Calculated properties

HSE06 run on orthorhombic ordered In0.625Ga0.375As [Pmm2, #25] finished: calculated largest gap near E_F = 0.568 eV, calculated energy gap between occupied and unoccupied states = 0.568 eV
HISS run on monoclinic CdZn3S2Se2 [Pm, #6], Mg(Zn) center (site 2 of 3), 1 out of 12 finished: calculated largest gap near E_F = 2.980 eV, calculated energy gap between occupied and unoccupied states = 2.980 eV
optB88-vdW run on weberite Ca2Sb2O7, Ir(Sb) center (site 1 of 2), 1 out of 8 (remark: doubtful) finished: calculated largest gap near E_F = 0.640 eV [lab value: undoped Ca2Sb2O7 (Imma): band gap 3.6 eV (powder)]
TASK run on rhombohedral Ga2Al5As2Sb5 [R3m, #160] finished: calculated largest gap near E_F = 1.439 eV, calculated energy gap between occupied and unoccupied states = 1.439 eV
RS-DDH run on rhombohedral K3WO3F3 [R3, #146] finished: calculated largest gap near E_F = 8.584 eV, calculated energy gap between occupied and unoccupied states = 8.584 eV [lab value: K3WO3F3 (monoclinic, Cm): band gap 4.3 eV (298 K, minimum energy of interband transitions)]
PBEsol run on triclinic Rb2AgAsS4 [P-1, #2], P(S) center (site 3 of 4), 1 out of 16 (remark: doubtful) finished: calculated largest gap near E_F = 0.626 eV
HSE06 run on rhombohedral MgCd5S6 [R3, #146] finished: calculated largest gap near E_F = 2.530 eV, calculated energy gap between occupied and unoccupied states = 2.530 eV
r²SCAN+rVV10 run on orthorhombic InGaPAs [P2221, #17], Se(As) center, 1 out of 8 finished: calculated largest gap near E_F = 0.753 eV, calculated energy gap between occupied and unoccupied states = 0.000 eV
PBE0-1/3 run on α-TcCl3, Ru(Tc) center, 1 out of 6 (remark: doubtful: the cells may be in different spin or electronic states, so their differences needn't come from the stated change) finished: calculated largest gap near E_F = 2.937 eV, calculated energy gap between occupied and unoccupied states = 2.937 eV, maximum site-projected spin moment = 1.502 μB
r²SCAN+D3(BJ) run on monoclinic Sn2O3 [C2/m, #12], neutral V(O) center (site 1 of 3), simulation box of 30 atoms (remark: doubtful) finished: calculated largest gap near E_F = 1.337 eV, calculated energy gap between occupied and unoccupied states = 1.337 eV
LDA run on GaB2P2Sb [P3m1] finished: calculated largest gap near E_F = 0.272 eV, calculated energy gap between occupied and unoccupied states = 0.272 eV
LDA run on orthorhombic Mg3ZnSn2O8 [Imm2, #44], neutral V(O) center (next to 3 Mg and 1 Sn), simulation box of 28 atoms finished: calculated largest gap near E_F = 1.286 eV, calculated energy gap between occupied and unoccupied states = 1.286 eV
HSE06 run on Ge11Si [R3], neutral Si interstitial, 48-atom cell finished: calculated largest gap near E_F = 0.405 eV, calculated energy gap between occupied and unoccupied states = 0.000 eV
sX-LDA run on hexagonal GeSb4Te7, Rh(Sb) center (site 1 of 2), 1 out of 12 finished: calculated largest gap near E_F = 0.407 eV, calculated energy gap between occupied and unoccupied states = 0.407 eV [lab value: GeSb4Te7 (amorphous): optical gap 0.5 eV (film, optical transmission)]
HSE06 run on orthorhombic UO3 [P212121, #19] finished: calculated largest gap near E_F = 3.704 eV, calculated energy gap between occupied and unoccupied states = 3.704 eV [lab value: UO3 (phase not stated): band gap 2.3 eV]
r2SCAN run on trigonal YSc3In2N6 [P-3m1, #164], neutral V(N) center (next to 3 In and 3 Sc), simulation box of 36 atoms finished: calculated largest gap near E_F = 0.836 eV, calculated energy gap between occupied and unoccupied states = 0.000 eV
HSE06 run on tetragonal Cu2CdO4 [I41/a, #88], Se(O) center, with 6.25% selenium finished: calculated largest gap near E_F = 1.140 eV, calculated energy gap between occupied and unoccupied states = 1.140 eV
HSE06 run on GdVO4 [I41/amd], Pt substituting for V, 1 in 6 (remark: doubtful) finished: calculated largest gap near E_F = 2.027 eV
HSE12s run on monoclinic Na3Cu2SbO6 [C2/m, #12] (remark: not the ground state) finished: calculated largest gap near E_F = 4.282 eV, calculated energy gap between occupied and unoccupied states = 4.282 eV, maximum site-projected spin moment = 0.815 μB
HSE06 run on monoclinic Li2CaBr4 [C2/m, #12], S(Br) center (3-fold site), 1 out of 20 finished: calculated largest gap near E_F = 3.293 eV, calculated energy gap between occupied and unoccupied states = 2.394 eV, total spin magnetic moment of the cell = 1 μB, maximum site-projected spin moment = 0.654 μB
HSE06 run on tetragonal AgInTe2 [I-42d, #122], Sb(Ag) center, 1 out of 8 finished: calculated largest gap near E_F = 0.654 eV, calculated energy gap between occupied and unoccupied states = 0.000 eV [lab value: undoped AgInTe2 (chalcopyrite, I-42d): band gap 0.96 eV]
HSE06 run on orthorhombic HfTi2GeO8 [Immm, #71], P(O) center (next to 1 Hf and 2 Ti), 1 out of 32 finished: calculated largest gap near E_F = 1.927 eV, calculated energy gap between occupied and unoccupied states = 1.927 eV, total spin magnetic moment of the cell = 1 μB, maximum site-projected spin moment = 0.503 μB
DD-PBE0 run on MgTl2SnS4 [I-42m] finished: calculated largest gap near E_F = 1.600 eV, calculated energy gap between occupied and unoccupied states = 1.600 eV
r²SCAN0 run on chalcopyrite CdSiAs2 finished: calculated largest gap near E_F = 2.551 eV, calculated energy gap between occupied and unoccupied states = 2.551 eV [lab value: band gap 1.52 eV (chalcopyrite, 300 K, direct, undoped)]